Simulation summary

Crystal & Space group & Method & Remark & Computed electronic band gap [eV] & experiment \\
\hline
ZnAg$_{4}$Tm & Cmc2$_{1}$ & DFT (PBEsol) & 4f levels left out & 0.00 & - \\
lead tetroxide (Pb$_{3}$O$_{4}$) & Pnnm & HSE06 hybrid DFT & - & 2.45 & Pb3O4 (P42/mbc): band gap = 2.1 eV (diffuse reflectance spectroscopy) \\
AuI & P42/ncm & DD-r2SCANH with spin-orbit coupling & - & 2.26 & - \\
Bi$_{3}$Ca$_{2}$BaCs$_{3}$ & Pmmn & HSE06 hybrid DFT & - & 1.46 & - \\